Computed values

Compound & Symmetry & Functional & Result \\
\hline
beta-technetium(III) chloride & - & r2SCAN+rVV10 & average phonon frequency ⟨ω⟩ 217 cm⁻¹; Debye temperature from the mean phonon frequency 417 K; largest phonon DOS gap 32 cm⁻¹; zero-point vibrational energy (ZPVE) 40.4 meV atom⁻¹; constant-volume specific heat (Cv, 298 K) 0.440 J g⁻¹ K⁻¹ \\
GdLu7O12 & I212121 & r²SCAN & average vibrational frequency of the gadolinium atoms 152 cm⁻¹; average vibrational frequency of the lutetium atoms 142 cm⁻¹; average vibrational frequency of the oxygen atoms 420 cm⁻¹ \\
Ba2Se3 & Cmc21 & r2SCAN+rVV10 & average vibrational frequency of the barium atoms 81 cm⁻¹; average vibrational frequency of the selenium atoms 113 cm⁻¹ \\
GaO$_{6}$PtTa & P4$_{2}$nm & r²SCAN & average vibrational frequency of the platinum atoms 205 cm⁻¹; average vibrational frequency of the gallium atoms 228 cm⁻¹; average vibrational frequency of the tantalum atoms 166 cm⁻¹; average vibrational frequency of the oxygen atoms 489 cm⁻¹ \\